gas-phase dissociation Mo(vinyl)F5 → Mo(vinyl)F4 + F
functional: r²SCAN-D4//ωB97X-D3(BJ)
remark: not checked against measurements
D_0: 3.54 eV

gas-phase ion-pair formation e⁻ + AlH3(thf) → AlH3⁻ + THF⁺ + e⁻, thf: tetrahydrofuran
functional: PBE0-D3(BJ)//ωB97X-D3(BJ)
remark: not checked against measurements
0 K thermochemical threshold energy: 9.60 eV

cubic LiPdGa2 (Fm-3m), r2SCAN structure
functional: r²SCAN + spin-orbit coupling + Boltzmann transport with a constant mean free path
remark: the same calculation in r2SCAN missed its lab check
single-band carrier concentration at 295 K from the absolute value of the mean R_H: 4.30 ×10²² cm⁻³
Hall mobility at 295 K divided by the mean free path in nm: 1.26 cm²/(V s)

amorphous SiO2 surface with an OH density of 4.1 nm⁻², bis(ethylcyclopentadienyl)ruthenium adsorbed on a full inhibitor layer of butylphosphonic acid (bound by BuPO3H2 + OH* → PC4H10O3* + H2O; 3.4 per nm²), 1.45 nm² cell
functional: transition-state theory on r²SCAN+rVV10
remark: not checked against measurements; one patch of a glass that a learned potential made; the slab has a lower form; with estimated vibrations
k_B T² d ln k_des/dT for molecular desorption at 250 °C: 0.66 eV
log10 of the desorption prefactor of the molecularly adsorbed species in s⁻¹ at 250 °C: 18.2
log10 k_des (k_des in s⁻¹) for desorption of the intact molecule at 150 °C: 10.4
log10 k_des (k_des in s⁻¹) for desorption of the intact molecule at 250 °C: 11.9
log10 k_des (k_des in s⁻¹) for desorption of the intact molecule at 350 °C: 12.9

aqueous cleavage of the Si-O bond of SiH2(SiH3)-OH (a cluster model of silicon) by F⁻, 3 further explicit waters, etchant at 1 mol/L, associative path
functional: ωB97M-V/C-PCM//B3LYP-D4
remark: this method missed its lab check; no saddle was found, so a constrained structure stands in for it
free energy of the Si–F bond-forming transition state TS1 relative to the isolated reactants at 25 °C: 45.5 kJ mol⁻¹
ΔG_TS2 (Si-O breaking + H transfer, T = 25 °C, relative to the free reactants): 85.7 kJ mol⁻¹

lanthanum-doped ZrO2, monoclinic P21/c polymorph, 6.25% cation-site substitution, 1.56% of O sites vacant as compensation, clamped to the polar phase's (001) plane at -2% biaxial strain, in its own lowest orientation, one quasi-random Zr30La2O63 cell
functional: HSE06 on r²SCAN+rVV10 geometries
remark: not checked against measurements
theoretical E_gap (counting any defect levels): 5.06 eV

orthorhombic titanium disilicide (Fddd), iron-on-silicon substitution (Fe(Si)), with a the shortest axis and c the longest
functional: PBEsol + defect scattering theory
remark: not checked against measurements
average residual resistivity per at.% over crystal directions, dilute limit: 27.8 μΩ cm per at.%

rutile cell of 16 TiO2 formula units in which tin replaces 1 of the titanium atoms, stress-free, space group Cm, the ideal rutile cell's axes a ≤ b
functional: DFT-PBEsol
remark: the same calculation in r2SCAN+rVV10 missed its lab check; functionals disagree on whether it's polar; the cell is polar, so this may be a frozen ferroelectric's response; undoped rutile TiO2 comes out much too soft
soft-mode wavenumber along a: 30 cm^-1
soft-mode frequency (E ∥ b): 30 cm^-1
soft-mode frequency (E ∥ c): 30 cm^-1
soft-mode dielectric strength normalised to the sum over all polar phonons (E ∥ a): 0.55
fractional soft-mode contribution to ε_ion along b: 0.55
soft-mode fraction of the ionic dielectric constant along c: 0.91

bare AlN(10-10), surface Al atom (bonded to 4 N, and to Al of the adsorbate; 1.1 Å below the adsorbate-free surface's top heavy atom) beside intact adsorbed AlCl3, coverage 1.08 per nm²
functional: r²SCAN ΔSCF on r²SCAN+rVV10 geometries
remark: its lab check passed, but had no case like this; at best metastable, as a reacted form is lower
Al 2p3/2 CLS relative to the substrate component: 0.07 eV
initial-state contribution to the Al 2p3/2 core-level shift relative to the substrate peak: 0.04 eV
final-state component of the Al 2p3/2 CLS (referenced to the substrate line): 0.03 eV

CH3CH2CH(ads) → CH3CH2C(ads) + H(ads) on Si-terminated Mo3Si(110)
functional: rev-vdW-DF2
remark: this method missed its lab check
forward barrier E_a,fwd, referenced to the adsorbed reactant: 0.39 eV

layered hexagonal (held flat) GaN with Sc on 41.7% of the cation sites, with the dopants filling whole columns along c, stress-free, Ga28Sc20N48 cell
functional: DFT (LDA)
remark: the same calculation in HSE06 missed its lab check
theoretical E_gap (counting any defect levels): 1.51 eV

amorphous-phase Si2N2O, reaction Si-O + HF → Si-F + H-O of one molecule with one Si-O bond, at one 1.63 Å bond picked for a low transition state, with the attacked Si bonded to 3 O and 1 N, and the leaving O to 2 Si at an angle of 122° to the bond
functional: r²SCAN+rVV10
remark: a learned potential made the glass; the attacked bond doesn't fully break
zero-point energy correction to the transition-state energy relative to the free gas and the empty glass: -0.01 eV
ZPE correction to ΔE_rxn (relative to the separated gas molecule and glass): 0.12 eV

hcp Ru(0001) / 3 atomic planes of O-terminated rutile RuO2(100) / hcp Ru(0001) junction, listed from the bottom up, matched at 12:5:12 surface cells, strained by up to 3%, close-packed rows parallel
functional: DFT-r2SCAN
remark: this method missed its lab check; an idealized interface; a layer is distorted or partly rebuilt; a lower structure may exist
thermodynamic work of adhesion, upper ruthenium on RuO2: 4.45 J m-2

SiO2-covered Si(110) (model #2), O atom (bonded to 2 Si at 1.62 to 1.65 Å with an angle of 150°; 3.5 Å from the defect's centre; 0.1 Å into the amorphous SiO2 from the interface) at a Si dangling bond (backed by three Si, a centre of the Pb family) (charge 0; spin moment 1 μB; 1.2 Å into the Si from the interface) in a stack
functional: HSE06 ΔSCF
remark: atoms' shifts narrowly missed their lab check; one small model of the interface; the mean of any spin-split line
O 1s binding energy shift relative to the average inside the defect-free amorphous SiO2: -0.99 eV

layer of adsorbed CHC on Si-terminated TiSi(210) (lattice parameters b < c < a), 0.97 nm² cell
functional: rev-vdW-DF2
remark: the surface itself rearranges; at best metastable in rev-vdW-DF2
surface work function at 10.3 adsorbates/nm²: 3.70 eV
Bader net charge per adsorbed species (mean) at 10.3/nm²: -1.59 e

4H-SiC(0001), with one OH on each top Si atom, ordered monolayer of the silanetriol C12H28O3Si (O-H* + R-Si(OH)3 → O-Si(OH)2R* + H2O, R = dodecyl), 4.88 molecules per nm², 2 per cell
functional: rev-vdW-DF2
remark: this kind of calculation missed its lab check; on the hexagonally stacked one of this polytype's two terraces; the silanes aren't cross-linked
height of the monolayer's topmost atom above that of the uncoated surface, excluding hydrogen atoms: 15.7 angstrom

WC (P-6m2), free-standing 0.76 nm thick (10-10) film, 6 atomic layers, unlike faces with the top one C-terminated, 300 K, current along [0001]
functional: PBEsol on rescaled r²SCAN geometries
remark: not checked against measurements; a lower magnetic state may have been missed; functionals differ widely on its moments
width-normalised ballistic conductance for a chemical potential shift of -0.2 eV: 8.76 G₀/nm
width-normalised ballistic conductance for a chemical potential shift of -0.1 eV: 9.60 G₀/nm
width-normalised ballistic conductance for a chemical potential shift of +0.1 eV: 10.2 G₀/nm
width-normalised ballistic conductance for a chemical potential shift of +0.2 eV: 9.49 G₀/nm

clean TiN(100), reaction [C4H9S]* + Ru(dmbd)(CO)3 → [C4H9S]Ru(dmbd)(CO)2* + CO (Ru(dmbd)(CO)3 = tricarbonyl(2,3-dimethylbutadiene)ruthenium) at a full inhibitor layer of butanethiol (bound by BuSH → C4H9S* + ½ H2; 5.6 per nm²), less one molecule per cell,, 1.78 nm² cell, gas at 10 Pa
functional: transition-state theory on rev-vdW-DF2//r²SCAN+rVV10
remark: not checked against measurements; a spectator ligand has slipped on or left its metal; from a constrained structure, not a true saddle; its electronic state is in doubt; the reference layer relaxed to a lower form; the separated products may be too high; with estimated vibrations
log10 of the net turnover frequency in s⁻¹ at 150 °C, neglecting competing reactions: -34.7
log10 of the net turnover frequency in s⁻¹ at 250 °C, neglecting competing reactions: -28.7
log10 of the net turnover frequency in s⁻¹ at 350 °C, neglecting competing reactions: -24.7

gaseous Ru(allyl)Br, name: (allyl)bromoruthenium
functional: binary-encounter-Bethe (BEB) theory on Hartree-Fock orbitals with an ωB97M-V threshold
remark: not checked against measurements; Hartree-Fock's electronic state may differ from DFT's
σ_ion (total, electron impact, 10 eV): 0.268 Å²
σ_ion (total, electron impact, 12 eV): 1.32 Å²
σ_ion (total, electron impact, 15 eV): 3.45 Å²
σ_ion (total, electron impact, 20 eV): 6.95 Å²
σ_ion (total, electron impact, 30 eV): 11.7 Å²
σ_ion (total, electron impact, 50 eV): 15.5 Å²

amorphous InGaZnO4 (cooled at 3 K/ps), Zn atom (bonded to 4 O; 3.53 Å from the defect) at interstitial H (charge -1; as a hydroxyl; nearest metals Ga at 2.4 Å, In at 2.5 Å, In at 2.8 Å, In at 3.2 Å and Zn at 3.3 Å)
functional: LAK on r²SCAN geometries
remark: such values missed their lab check; a learned potential made the glass; it may ionize in a larger cell; metals trap two of the electrons, and in HSE06 such forms are almost never as stable as charge +1; includes a lasting rearrangement of the glass
C_Q (e²qQ/h) of ⁶⁷Zn: -18.9 MHz

one additional Cl atom incorporated in an amorphous Ta2N matrix, in one cell, at the highest saddle of the easiest endless path, with nearby atoms Ta 2.34, Ta 2.38, Ta 2.46, Ta 2.48, Ta 2.57, N 2.68, Ta 2.77, Ta 2.89 Å away
functional: DFT-r2SCAN
remark: a learned potential made the glass; no mode is imaginary here, as the unstable one also moves the host
Cl vibrational frequency (frozen host, lowest of three modes): 216 cm^-1
intermediate of the three vibrational eigenfrequencies of the Cl atom in a static host: 330 cm^-1
chlorine vibrational wavenumber in the fixed host (highest of three modes): 422 cm^-1

CNH adsorbed on Co/Si-terminated CoSi(100)
functional: r²SCAN+rVV10//rev-vdW-DF2
remark: the same calculation in rev-vdW-DF2 missed its lab check; the slab's lower magnetic state isn't used
formation energy relative to CH4(g), NH3(g) and H2(g): 1.89 eV

reaction Ir(EtCp)(cod)* + H* → Ir(cod)* + EtCpH* on Ir(111), EtCpH: 1-ethylcyclopentadiene, cod: 1,5-cyclooctadiene
functional: harmonic transition-state theory on optB88-vdW//rev-vdW-DF2
remark: the same calculation in rev-vdW-DF2 missed its lab check on barriers; the path may rise further; only an estimate, as no saddle converged
common logarithm of the rate constant of the forward reaction in s⁻¹ per site, at 200 °C and unit coverages: 2.7
common logarithm of the rate constant of the forward reaction in s⁻¹ per site, at 300 °C and unit coverages: 4.2
common logarithm of the rate constant of the forward reaction in s⁻¹ per site, at 400 °C and unit coverages: 5.3
log10(k_rev/s⁻¹) at 300 °C, per site at unit coverages: -15.2

[Ni(C6H8N3O2)(H2O)3]⁺ cation in water, octahedral, triplet, ligand bound by 1 amine N, 1 carboxyl O and 1 ring N, protonated at ring N; ligand, in any protonation state: L-histidinate
functional: B3LYP-D4/C-PCM with no outer waters
Ni–N(ring) distance: 2.053 angstrom
Ni-O(carboxy) bond length: 2.069 angstrom
bond distance between the nickel centre and the ligand's amine N atom: 2.072 angstrom
shortest bond distance between nickel and an aqua ligand: 2.130 angstrom
length of the longest nickel–water bond: 2.145 angstrom